Crystal; Symmetry; Theory; ε_∞; Refractive index (RI); Linear birefringence; sub-bandgap reflectance; Electronic contribution to the polarizability [Å³ per formula unit]
AlMoO4; Cmmm, No. 65; HSE06; 5.22; 2.28; 0.552; 0.153; 8.37